First-principles data

compound; space group; system; theory; ionization potential [eV]; measured
GaAlN2(11-20) surface; P3m1; d_slab = 4.7 Å; GGA-PBEsol; 5.52; -
ferroelectric LiNbO3(11-20) surface; R3c; d_slab = 10.4 Å; HSE06@PBE; 7.88; -
SrS; -; (110) surface slab, t ≈ 8 Å, outermost Sr atoms replaced with Sn; HSE06@PBE; 5.65; -
CdPbSeTe(11-20) surface; P3m1; d_slab = 6.9 Å; LAK; 5.13; -
MgZn2Te3(11-20) surface; P3m1; d_slab = 8.9 Å; HSE; 5.98; -
Hg2STe; R3m; (11-20) surface, 4.4 Å film; GGA-PBEsol; 5.26; -
Na3Cl2Br; I4/mmm; (110) surface, 5.7 Å film; DFT-LDA; 6.98; -
MgCdZnO3(11-20) surface; P3m1; d_slab = 6.7 Å; GGA-PBE; 5.66; -
KAgTe(100) surface; P4/nmm; d_slab = 7.1 Å; PBE+D3(BJ); 3.38; -
ZrTiO4(100) surface; Pmn21; d_slab = 7.8 Å; GGA-PBE; 7.33; -
AgAlSeTe(010) surface; Cc; d_slab = 8.8 Å; GGA-PBE; 5.38; -
wurtzite GaN; P63mc; (10-10) surface, 11.0 Å film; LAK; 5.92; "GaN (P63mc): ionisation energy = 7.5 eV (p-type; sum of electron affinity and band gap)"